Simulation summary

Crystal & Symmetry & Case & Functional & CQ(¹¹B) [MHz] & net unpaired spin inside the atomic Voronoi polyhedron [electrons] \\
\hline
BN & F-43m, no. 216 & B vacancy, charge -2, spin 1/2, about C3v symmetry, nucleus: B with 4 N at 1.48 to 1.61 Å, 4.02 Å from the atom with the most spin, mean of 3 alike & r²SCAN on HSE06 geometries & -1.29 & 0.003 \\